First-principles data

Q: What does rev-vdW-DF2 give for chd adsorbed on Mo(110) precovered with 1.7 PhEt per nm² (1.75 nm² cell, PhEt: ethylbenzene, chd: 1,3-cyclohexadiene) (remark: the search may have missed a lower arrangement of the layer)?
A: The shortest bond from adsorbate C to surface Mo is 2.13 Å, the shortest bond from adsorbate H to surface Mo is 1.97 Å, the longest C-C bond length within the adsorbate is 1.53 Å and the C-H bond length within the adsorbate is 1.17 Å.